Computed values

## FrRb2SbTe4 [I-42m]
DFT (PBEsol) results
harmonic average of the effective mass of holes over crystal directions: 1.109 mₑ

## intermetallic MgPtNiIn [F$\bar{4}$3m, No. 216], +1% uniaxial strain along [111]
optB88-vdW results
mean atomic volume: 16.3 Å3/atom